Simulation summary

B2CoFe2Ni (Fmm2) by PBEsol => lattice parameter a 4.148 Å, lattice constant b 6.930 Å, cell parameter along the c axis 7.131 Å
Li4SrN2 (I41/amd), (110) surface, 4.0 Å film by PBEsol => surface energy 1.44 J m-2
C4CaMg (Cm) by PBE => me* 0.52 m0
K2NbO6Sb (Pmm2), substitutional Na impurity at the K site (NaK), substitution level 1/8 by PET-OMAD-S (machine-learned potential) => substitution energy 0.28 eV
(11-20)-oriented Hf2N2S surface (P63/mmc), 5.3 Å thick film by PBEsol => average nearest-neighbor distance 2.138 Å, separation of the film's two opposite outermost atomic planes 6.152 Å, shortest nearest-neighbor distance 2.026 Å
Ga2SeS (Pmn21), (100) surface, 3.7 Å film by LDA => VBM depth below vacuum 5.87 eV
(100)-oriented Cs2S3 surface (Cmc21), 15.1 Å thick film by LDA => VBM depth below vacuum 4.29 eV
AlCuTi2 (Cmmm) by EAM (force field) => shear modulus (VRH average) 34.83 GPa, Young's modulus E in the Hill approximation 93.77 GPa, Poisson's ratio (Hill) 0.346
Ga4Se3Te (P3m1), substitutional Sn impurity at the Ga site (SnGa) (site 2 of 4), substitution level 1/16 by PBE+D3(BJ) => calculated HOMO-LUMO gap 0.000 eV
(010)-oriented PtSiTi surface (Pnma), 9.4 Å thick film by optB88-vdW (remark: doubtful: it includes the strain energy of another functional's geometry) => surface energy 2.45 J m-2
Nb2S5Se5W3 (Cm), two-dimensional (2D) nanosheet, 2 layers thick by optB88-vdW (remark: doubtful) => WF 5.58 eV
BGaNSb (R3m), neutral B monovacancy (VB), 28-site supercell by rev-vdW-DF2 => mean outward relaxation of the nearest neighbours around the defect 0.136 Å, largest displacement magnitude among host-lattice atoms 0.189 Å
B20 AlPt (P213), substitutional Ga impurity at the Al site (GaAl), doped with 25% gallium by r2SCAN (remark: doubtful) => electronic DOS in a window of about ±0.4 eV centered on the Fermi energy 0.171 states/eV per atom
HfN3TiZr (P3m1), substitutional F impurity at the N site (FN) (next to 3 Hf and 3 Zr), substitution level 1/12 by LDA => electronic DOS in a window of about ±0.4 eV centered on the Fermi energy 0.370 states/eV per atom
Cd2HgS4SeZn2 (Cm) by PET-OMAD-S (machine-learned potential) => shear modulus (VRH average) 21.47 GPa, Young's modulus E in the Hill approximation 57.84 GPa, ω_max(Γ) of the simulation cell 311.6 cm-1, ΔH_mix relative to Cd2HgZn2S5 (Cm) and Cd2HgZn2Se5 (Cm) 5.263 meV per atom
(11-20)-oriented BInSb2 surface (P3m1), 4.0 Å thick film by PET-MAD-S 1.6 (machine-learned potential) => surface energy 0.29 J m-2